First-principles data

compound & space group & case & theory & remark & result \\
\hline
TaIrSi & Pnma & Sb substituting for Si, 1 in 8 & r²SCAN+SOC & - & DOS near E$_F$ (about ±0.4 eV) 0.330 states/eV per atom \\
VCr$_2$Co$_5$ & I4/mmm, tetragonal & - & PBEsol+DMFT & - & theoretical band gap 0.0 eV \\
Ti$_6$PtSn$_2$ & P$\bar{6}$2m, hexagonal & Ti$_{i}^{×}$, cell size N$_{atoms}$ = 27 & rev-vdW-DF2 & - & DOS near E$_F$ (about ±0.4 eV) 1.088 states/eV per atom \\
FrIBrCl & R3m, rhombohedral & Te$_{I}$, 1 out of 8 & DFT (PBEsol) & - & total spin magnetic moment of the cell 1 Bohr magnetons; largest local magnetic moment (spin contribution) 0.364 Bohr magnetons \\
Rb$_2$Cd$_2$SSe$_2$ & C2/m, monoclinic & S$_{Se}^{×}$, cell size N$_{atoms}$ = 28 & r2SCAN meta-GGA & - & average outward displacement of the defect's nearest neighbors -0.046 Å; greatest distance moved by any host atom 0.070 Å \\
ZrCuSn & P6$_3$mc, hexagonal & (11$\bar{2}$0) facet, 4.4 Å thick film & HSE06 hybrid DFT & - & work function Φ 4.1 eV \\
La$_4$GaSn$_3$ & Pmm2, orthorhombic & - & DFT-LDA & - & DOS near E$_F$ (about ±0.4 eV) 0.824 states/eV per atom \\
Sc$_2$BiS & R$\bar{3}$m, rhombohedral & Cl$_{S}$, 1 out of 7 & DFT-LDA & - & DOS near E$_F$ (about ±0.4 eV) 0.515 states/eV per atom \\
BiGaO$_3$ & Pmc2$_1$, orthorhombic & Sn$_{Bi}$, 1 out of 6 & r2SCAN meta-GGA & - & energy of substitution 0.5 eV \\
NiAsS & Pca21 & (100) surface, 11.2 Å film & HSE12s & - & theoretical band gap 0.0 eV \\
Ag$_3$Al$_5$ & P2/m, monoclinic & Al$_{i}^{×}$, Ag-rich limit, 32-atom supercell & r²SCAN+SOC & doubtful: it includes the strain energy of another functional's geometry & formation energy E$_f$ 2.6 eV \\
W3RuIr2 & P4/mmm & - & HISS & - & theoretical band gap 0.0 eV \\
Nb$_4$Sn$_3$ & I4/mmm, tetragonal & (101) facet, 10.6 Å thick film & rev-vdW-DF2 & - & work function Φ 3.9 eV \\
Co4ZnGa3 & R-3m & (11-20) surface, 10.0 Å film & DFT-LDA & - & DOS near E$_F$ (about ±0.2 eV) 0.840 states/eV per atom \\
Sc$_6$O & P$\bar{3}$1m, trigonal & V$_{Sc}^{×}$, Sc-rich limit, 28-atom supercell & DFT (PBEsol) & - & formation energy E$_f$ 2.2 eV \\
InGa$_5$TeSe$_3$S$_2$ & Cm, monoclinic & - & rev-vdW-DF2 & - & atomic volume 26 A^3/atom \\
CoTeBr & R3m & - & r²SCAN+rVV10 & - & conduction-band effective mass 0.76 m_e \\
ordered Fe$_3$Al$_{0.5}$Ga$_{0.5}$ & Amm2, orthorhombic & - & r2SCAN meta-GGA & - & DOS near E$_F$ (about ±0.4 eV) 0.552 states/eV per atom; spin polarisation near the Fermi level -42.32 %; largest local magnetic moment (spin contribution) 2.474 Bohr magnetons \\
NbTi$_2$SiC$_4$ & P3m1, trigonal & B$_{C}$ (next to 3 Si and 1 Ti), 1 out of 16 & r²SCAN+SOC & - & DOS near E$_F$ (about ±0.4 eV) 0.308 states/eV per atom \\
Y$_4$SnC$_2$Bi & P$\bar{6}$m2, hexagonal & (11$\bar{2}$0) facet, 7.2 Å thick film & r2SCAN meta-GGA & - & surface energy γ 1.1 J/m² \\
In$_3$S & R$\bar{3}$m, rhombohedral & - & r2SCAN meta-GGA & - & atomic volume 25 A^3/atom \\
Sr$_2$Ag & Pnma, orthorhombic & (100) facet, 8.8 Å thick film & DFT-LDA & - & work function Φ 2.9 eV \\
Ti$_5$Ta$_3$C$_4$ & R3m, rhombohedral & V$_{C}^{×}$ (next to 2 Ta and 4 Ti), 24-atom cell, chemical potentials of the pure elements & SevenNet-0 (machine-learned potential) & - & formation energy E$_f$ 2.2 eV \\
Rb$_2$ZrBr$_3$Cl$_3$ & Fmm2, orthorhombic & - & DFT (PBEsol) & doubtful & conduction-band effective mass 1.39 m_e \\